* calcium indium molybdenum oxide Ca2InMoO6 (space group P21/c, No. 14): DFT-HSE06 calculated least direct gap 1.96 eV
* Fr3Sb2Cl9 (space group P-3m1, No. 164): r²SCAN+rVV10 hole mass (in the ab plane) 1.4 m_e, hole mass (along c) 0.56 m_e
* rubidium nickel tungsten sulfide Rb2NiWS4 (space group Fddd, No. 70): r²SCAN+rVV10 mean Bader basin volume (Rb) 27.6 Å³, mean Bader basin volume (Ni) 13.0 Å³, mean Bader basin volume (W) 15.4 Å³, mean Bader basin volume (S) 30.9 Å³
* rubidium lithium plutonium sulfide RbLiPuS3 (space group P21/m, No. 11): r²SCAN+rVV10 energy above hull 29 meV/atom, cohesive energy 4.26 eV/atom, density 4.56 g/cm³, formation energy with spin-orbit coupling -1.703 eV/atom